crystal  system  method  remark  result
Mg substituting for one Nb atom at a depth of 1.2 Å in Si-terminated NbSi2(10-12)  -  rev-vdW-DF2  -  height of Mg above the clean surface's top atoms -0.50 Å; displacement of Mg from the lattice site 0.73 Å; distance from Mg to the nearest Si 2.76 Å; distance from Mg to the nearest Nb 3.23 Å; Bader charge of Mg 1.43 e; largest displacement of a host atom 0.63 Å
F_i in a-In-Ga-Zn-O (In:Ga:Zn = 3:1:2)  fluoride site at q = -1, F–Zn bond lengths 2.01 and 2.17 Å, Fermi level at the CBM, referenced to ½F2  DD-PBE0  a learned potential made the glass; not checked against measurements; one site in one model  formation energy (charge -1) -3.22 eV